| Compound | Space group | Method | Result |
|---|---|---|---|
| Cu₃Mn₂F₁₂·12H₂O | P1̄ | r2SCAN+U | distance between the nearest oxygen and hydrogen atoms 0.98 Å; distance between the nearest hydrogen and fluorine atoms 1.51 Å; distance between the nearest manganese and fluorine atoms 1.82 Å; distance between the nearest copper and oxygen atoms 1.94 Å |
| CrPS4 | C2/m | r2SCAN+rVV10 | average electron effective mass 1.20 m₀ |